Calculated properties

## alpha-NaSbS2
DFT-r2SCAN results
high-frequency dielectric constant ε∞ (r2SCAN): 7.34

## RbZnP (P4/nmm)
DFT-r2SCAN results
high-frequency dielectric constant ε∞ (r2SCAN): 7.25

## Ba3AsBr3 (Pm-3m)
DFT-r2SCAN results
high-frequency dielectric constant ε∞ (r2SCAN): 4.58

## ZrSeS (P3m1)
DFT-r2SCAN results
high-frequency dielectric constant ε∞ (r2SCAN): 10.60

## chalcopyrite CuGaTe2 (I-42d)
DFT-r2SCAN results
high-frequency dielectric constant ε∞ (r2SCAN): 11.71
experiment: electronic permittivity 8 (chalcopyrite, from refractive index squared)

## LaZrTaO6 (P321)
DFT-r2SCAN results
high-frequency dielectric constant ε∞ (r2SCAN): 4.41

## YSc2Se3Cl3 (Pmmn)
DFT-r2SCAN results
high-frequency dielectric constant ε∞ (r2SCAN): 5.20

## NaLi2Sb (Fm-3m)
DFT-r2SCAN results
high-frequency dielectric constant ε∞ (r2SCAN): 7.73

## Na2ZnTiO4 (P2/c)
DFT-r2SCAN results
high-frequency dielectric constant ε∞ (r2SCAN): 4.05

## KLiZnTe2 (I-4m2)
DFT-r2SCAN results
high-frequency dielectric constant ε∞ (r2SCAN): 5.48

## Cs2HfCl6 (Fm-3m)
DFT-r2SCAN results
high-frequency dielectric constant ε∞ (r2SCAN): 2.88

## Cs2Pb2ClF5 (Imm2)
DFT-r2SCAN results
high-frequency dielectric constant ε∞ (r2SCAN): 2.93

## NaAlMo2O8 (P-3m1)
DFT-r2SCAN results
high-frequency dielectric constant ε∞ (r2SCAN): 3.14

## defect chalcopyrite ZnGa2Se4 (I-4)
DFT-r2SCAN results
high-frequency dielectric constant ε∞ (r2SCAN): 6.83

## KSn2SbTe4 (R-3m)
DFT-r2SCAN results
high-frequency dielectric constant ε∞ (r2SCAN): 22.57

## BaLa2ZnO5 (I4/mcm)
DFT-r2SCAN results
high-frequency dielectric constant ε∞ (r2SCAN): 4.46

## MgHg2ZnS4 (P-4m2)
DFT-r2SCAN results
high-frequency dielectric constant ε∞ (r2SCAN): 6.28

## PtGa2Se4 (I4/m)
DFT-r2SCAN results
high-frequency dielectric constant ε∞ (r2SCAN): 8.50

## KInTe2 (I4/mcm)
DFT-r2SCAN results
high-frequency dielectric constant ε∞ (r2SCAN): 6.87

## Na3AgS2 (Ibam)
DFT-r2SCAN results
high-frequency dielectric constant ε∞ (r2SCAN): 3.81

## Rb2AgAsCl6 (Fm-3m)
DFT-r2SCAN results
high-frequency dielectric constant ε∞ (r2SCAN): 4.27

## PbLuCuSe3 (Cmcm)
DFT-r2SCAN results
high-frequency dielectric constant ε∞ (r2SCAN): 10.37

## MgIn2Cl4 (I4/mmm)
DFT-r2SCAN results
high-frequency dielectric constant ε∞ (r2SCAN): 4.03

## RbICl2 (R-3m)
DFT-r2SCAN results
high-frequency dielectric constant ε∞ (r2SCAN): 3.32